| Compound | Case | Method | Remark | Total electron-impact ionization cross section at 12 eV [Å²] | Total electron-impact ionization cross section at 15 eV [Å²] | Total electron-impact ionization cross section at 20 eV [Å²] | Total electron-impact ionization cross section at 30 eV [Å²] | Total electron-impact ionization cross section at 50 eV [Å²] | Total electron-impact ionization cross section at 70 eV [Å²] |
|---|---|---|---|---|---|---|---|---|---|
| gaseous SnCl2I2 | name: dichlorodiiodotin | binary-encounter-Bethe (BEB) theory on Hartree-Fock orbitals with an ωB97M-V threshold | not checked against measurements | 0.810 | 3.74 | 8.79 | 14.7 | 18.6 | 18.7 |
| gaseous SiF2ClI | name: chlorodifluoroiodosilane | binary-encounter-Bethe (BEB) theory on Hartree-Fock orbitals with an ωB97M-V threshold | not checked against measurements | 0.550 | 1.83 | 4.20 | 7.81 | 10.8 | 11.4 |